1. methylated amorphous SiO2 with 2.8 Si-CH3/nm² and 1.4 OH/nm² (model of SiOCH), tricarbonyl(trimethylenemethane)ruthenium adsorbed on a full inhibitor layer of tris(dimethylamino)(methyl)silane (bound by SiMe(NMe2)3 + H* → SiC5H15N2* + C2H7N; 0.7 per nm²), A = 1.45 nm² per cell: ωB97M-V//r2SCAN+rVV10 (remark: not checked against measurements; one patch of a glass that a learned potential made; the slab may have a lower form) molecular E_ads, negative for exothermic adsorption -0.59 eV